1. otherwise H-covered 4H-SiC(11-20), reaction CH3* + H* → CH4(g) (recombinative desorption) at two bonded surface atoms (Si-CH3 and C-H), 1.07 nm² cell: r2SCAN+rVV10 TS distance between the C and H atoms that become bonded 1.32 Å, transition-state interatomic distance of the Si–C bond broken in the reaction 2.14 Å, transition-state interatomic distance of the C–H bond broken in the reaction 1.64 Å, lower limit of the transition-state imaginary frequency 1246 cm⁻¹
2. bare Mo(110), reaction pyrrole → C4H4N* + H* (by C-H scission), 1.12 nm² cell: r2SCAN+rVV10 C–H separation at the saddle point for the bond that breaks 1.57 Å, TS imaginary frequency (lower bound) 1189 cm⁻¹, zero-point energy correction to the transition-state energy relative to the separated reactants -0.22 eV
3. bare TiN(100), reaction BuCN → C5H8N* + H* (by C-H scission, on the surface's metal atoms; BuCN = pentanenitrile), 1.16 nm² cell: r2SCAN+rVV10 C–H separation at the saddle point for the bond that breaks 1.64 Å, TS imaginary frequency (lower bound) 942 cm⁻¹, zero-point energy correction to the transition-state energy relative to the separated reactants -0.17 eV
4. bare Ru(0001), reaction SiH2(NEt2)2 → C8H21N2Si* + H* (by C-H scission; SiH2(NEt2)2 = bis(diethylamino)silane), 1.57 nm² cell: r2SCAN+rVV10 (remark: other bonds change too) C–H separation at the saddle point for the bond that breaks 1.55 Å, TS imaginary frequency (lower bound) 999 cm⁻¹
5. bare Cu(111), reaction Si(nBu)(OH)3 → C4H11O3Si* + H* (by C-H scission; Si(nBu)(OH)3 = butyltrihydroxysilane), 0.88 nm² cell: r2SCAN+rVV10 (remark: crowded by its periodic images) C–H separation at the saddle point for the bond that breaks 1.75 Å, TS imaginary frequency (lower bound) 800 cm⁻¹
6. bare W(110), reaction MoO2(acac)2 → C10H13MoO6* + H* (by C-H scission; MoO2(acac)2 = bis(acetylacetonato)dioxomolybdenum), 1.48 nm² cell: r2SCAN+rVV10 (remark: other bonds change too) C–H separation at the saddle point for the bond that breaks 1.45 Å, TS imaginary frequency (lower bound) 1073 cm⁻¹, zero-point energy correction to the transition-state energy relative to the separated reactants -0.22 eV
7. Pt (111), bare, reaction Hf(NEtMe)4 → C12H31HfN4* + H* (by C-H scission; Hf(NEtMe)4 = tetrakis(ethylmethylamido)hafnium), 1.07 nm² surface unit cell: r2SCAN+rVV10 (remark: crowded by its periodic images; its electronic state is in doubt) C–H separation at the saddle point for the bond that breaks 1.57 Å, TS imaginary frequency (lower bound) 345 cm⁻¹, zero-point energy correction to the transition-state energy relative to the separated reactants -0.07 eV
8. GaN(0001) surface with hydrogen adatoms, reaction In(CH3)3(g) + H* → In(CH3)2* + CH4(g) (exchange with a surface group; the molecule's C atom bonds to the surface group's H atom, and the rest of the molecule stays on the surface) at a surface Ga atom, 0.75 ML H coverage, 1.05 nm² surface cell: r2SCAN+rVV10 (remark: other bonds change too) TS distance between the C and H atoms that become bonded 1.37 Å, transition-state interatomic distance of the In–C bond broken in the reaction 2.42 Å, transition-state interatomic distance of the Ga–H bond broken in the reaction 2.01 Å, lower limit of the transition-state imaginary frequency 1082 cm⁻¹
9. H-covered AlN(0001)-2×2 with N adatoms, reaction In(CH3)3(g) + H* → In(CH3)2* + CH4(g) (exchange with a surface group; the molecule's C atom bonds to the surface group's H atom, and the rest of the molecule stays on the surface) at a surface N adatom, 1.00 nm² cell: r2SCAN+rVV10 TS distance between the C and H atoms that become bonded 1.45 Å, transition-state interatomic distance of the In–C bond broken in the reaction 2.46 Å, transition-state interatomic distance of the N–H bond broken in the reaction 1.33 Å, lower limit of the transition-state imaginary frequency 1420 cm⁻¹
10. otherwise clean GaAs(110), reaction CH3* + H* → CH4(g) (recombinative desorption) at two bonded surface atoms (Ga-CH3 and As-H), 1.35 nm² cell: r2SCAN+rVV10 TS distance between the C and H atoms that become bonded 1.59 Å, transition-state interatomic distance of the Ga–C bond broken in the reaction 2.13 Å, transition-state interatomic distance of the As–H bond broken in the reaction 1.82 Å, lower limit of the transition-state imaginary frequency 1127 cm⁻¹